| Formula | Space group | Case | Method | Remark | ΔE_sub [eV] |
|---|---|---|---|---|---|
| YInO3 | P63cm | Si substituting for In, 1 in 6 | r2SCAN | - | -1.41 |
| Al4N3P | P3m1 | Ge substituting for P, 1 in 4 | LDA | doubtful: it includes the strain energy of another functional's geometry | 1.34 |
| AgNiTe2 | R-3m | Mg substituting for Ag, 1 in 7 | r2SCAN+rVV10 | - | -1.03 |
| Ti2Ni-type Hf2Rh | - | tantalum at the hafnium position (Ta_Hf) (6-fold site), 1 in 16 | rVV10 | doubtful: it includes the strain energy of another functional's geometry | 0.62 |
| tetragonal Nb3Si2 | P4/mbm, No. 127 | nickel at the niobium position (Ni_Nb) (6-fold site), 1 in 18 | rMS-RPBEl | doubtful: it includes the strain energy of another functional's geometry | 1.38 |
| cubic LaMn7O12 | - | germanium at the manganese position (Ge_Mn) (4-fold site), 1 in 14 | vdW-DF-C09 | doubtful: it includes the strain energy of another functional's geometry | 2.10 |
| tetragonal Ag2F2SeSr2Te | P4mm, No. 99 | yttrium at the strontium position (Y_Sr) (site 1 of 2), 1 in 8 | HSE06 | doubtful: it includes the strain energy of another functional's geometry | 1.50 |
| monoclinic Ag2RuZn5 | C2/m, No. 12 | magnesium at the zinc position (Mg_Zn) (next to 4 Ru and 8 Zn), 1 in 20 | PBEsol | - | 0.08 |